First-principles data

SnGeBi4Te8 in Cm, monoclinic (+3% [010] uniaxial strain) was studied in r2SCAN+D3(BJ), where its unit-cell parameter a equals 28.13 Å, its b equals 4.491 Å, its c equals 7.495 Å, its theoretical density equals 7.200 g/cm3, its nearest-neighbor distance averaged over all atoms equals 3.023 Å and its shortest Bi–neighbor distance in the first coordination shell equals 3.041 Å.

Within r2SCAN+D3(BJ), PtV2S6 in C2/m is found to have a unit-cell parameter a of 11.69 Å, a b of 3.068 Å, a c of 9.620 Å, a theoretical density of 5.200 g/cm3, a nearest-neighbor distance averaged over all atoms of 2.342 Å and an angle β between the conventional lattice vectors a and c of 115.1 deg.

Within r2SCAN meta-GGA, MnB4 in Pnnm is found to have a unit-cell parameter a of 4.595 Å, a b of 5.333 Å, a c of 2.936 Å, a theoretical density of 4.532 g/cm3, a nearest-neighbor distance averaged over all atoms of 1.768 Å and a shortest B–neighbor distance in the first coordination shell of 1.709 Å. In the lab, MnB4 (C2/m) shows a density of 4.45 g/cm³ (X-ray density).

ZrSnSe2Te2 in P-3m1, trigonal (under biaxial strain of -1.5% in the (0001) plane) was studied in r2SCAN+D3(BJ), where its unit-cell parameter a equals 3.875 Å, its c equals 13.17 Å, its theoretical density equals 6.043 g/cm3, its nearest-neighbor distance averaged over all atoms equals 2.803 Å, its shortest Sn–neighbor distance in the first coordination shell equals 2.894 Å and its maximum first-shell bond length around tin equals 2.894 Å.

Sn2TiPbO6 in P4mm, tetragonal was studied in r2SCAN meta-GGA, where its unit-cell parameter a equals 3.873 Å, its c equals 9.091 Å, its theoretical density equals 7.166 g/cm3 and its nearest-neighbor distance averaged over all atoms equals 2.035 Å.

AgZn5 in Cmmm, orthorhombic was studied in r2SCAN meta-GGA, where its unit-cell parameter a equals 3.870 Å, its b equals 11.83 Å, its c equals 3.840 Å, its theoretical density equals 8.216 g/cm3, its nearest-neighbor distance averaged over all atoms equals 2.699 Å and its shortest Zn–neighbor distance in the first coordination shell equals 2.684 Å.

Within r2SCAN meta-GGA, Cu2SnS2Te in Imm2, orthorhombic is found to have a unit-cell parameter a of 4.032 Å, a b of 11.90 Å, a c of 5.649 Å, a theoretical density of 5.362 g/cm3 and a nearest-neighbor distance averaged over all atoms of 2.378 Å.

carbon diselenide in P4_2/mnm, tetragonal was studied in r2SCAN+D3(BJ) (remark: doubtful), where its unit-cell parameter a equals 5.775 Å and its c equals 5.567 Å.

TaPt3Se8 in C2/m (at 8 GPa) was studied in r2SCAN+D3(BJ), where its unit-cell parameter a equals 21.09 Å, its b equals 3.622 Å, its c equals 6.321 Å, its theoretical density equals 10.07 g/cm3, its nearest-neighbor distance averaged over all atoms equals 2.500 Å and its shortest Se–neighbor distance in the first coordination shell equals 2.465 Å.

Within r2SCAN meta-GGA, HfZr2O in C2, monoclinic (under 6 GPa pressure) is found to have a unit-cell parameter a of 5.526 Å, a b of 9.646 Å, a c of 5.098 Å, a theoretical density of 9.212 g/cm3, a nearest-neighbor distance averaged over all atoms of 2.226 Å and a shortest Zr–neighbor distance in the first coordination shell of 2.240 Å.

Within r2SCAN meta-GGA, TaV2 in Cmmm, orthorhombic is found to have a unit-cell parameter a of 4.401 Å, a b of 13.12 Å, a c of 3.115 Å, a theoretical density of 10.45 g/cm3, a nearest-neighbor distance averaged over all atoms of 2.621 Å and a shortest Ta–neighbor distance in the first coordination shell of 2.677 Å.

Within r2SCAN meta-GGA, HfPd4Al3 in R-3m, rhombohedral (under biaxial strain of -3% in the (0001) plane) is found to have a unit-cell parameter a of 4.281 Å, a c of 22.82 Å, a theoretical density of 9.427 g/cm3, a nearest-neighbor distance averaged over all atoms of 2.590 Å, a shortest Hf–neighbor distance in the first coordination shell of 2.782 Å and a maximum first-shell bond length around hafnium of 2.927 Å.

Within DFT (PBEsol), Ca2Co3Cd in R-3m (spins parallel) is found to have a unit-cell parameter a of 5.096 Å, a c of 13.50 Å, a theoretical density of 6.061 g/cm3 and a nearest-neighbor distance averaged over all atoms of 2.718 Å.

Within DFT (PBEsol), CoAg6Al in P4/mmm, tetragonal (under biaxial strain of +0.75% in the (001) plane) is found to have a unit-cell parameter a of 4.015 Å, a c of 7.804 Å, a theoretical density of 9.679 g/cm3, a nearest-neighbor distance averaged over all atoms of 2.787 Å, a shortest Al–neighbor distance in the first coordination shell of 2.824 Å and a maximum first-shell bond length around aluminum of 2.839 Å.

Zn2Cd2SSeTe2 in Amm2 (-0.8% biaxial strain in the (001) plane) was studied in DFT (PBEsol), where its unit-cell parameter a equals 4.167 Å, its b equals 8.482 Å, its c equals 12.19 Å, its theoretical density equals 5.566 g/cm3, its nearest-neighbor distance averaged over all atoms equals 2.504 Å and its shortest S–neighbor distance in the first coordination shell equals 2.412 Å.

Pb2CGe in R3m, rhombohedral (-0.75% [0001] uniaxial strain) was studied in r2SCAN meta-GGA, where its unit-cell parameter a equals 4.100 Å, its c equals 20.70 Å, its theoretical density equals 8.251 g/cm3, its nearest-neighbor distance averaged over all atoms equals 2.423 Å, its shortest Ge–neighbor distance in the first coordination shell equals 2.656 Å and its maximum first-shell bond length around germanium equals 2.756 Å.